Computed values

α-cristobalite SiO2(101) with 4.9 single silanols per nm², surface O atom (bonded to Si; accepting an H bond from N, accepting an H bond from O; level with the adsorbate-free surface's top heavy atom) beside reacted Zr(NMe2)4 (turned into C8H26N4Zr (with H2 from the slab, on O)), coverage 0.61 per nm² | r²SCAN on r²SCAN+rVV10 geometries (remark: other products may be lower) | ground-state QTAIM charge of O -1.53 e | Bader charge of O with the core hole (hole charge included) -0.85 e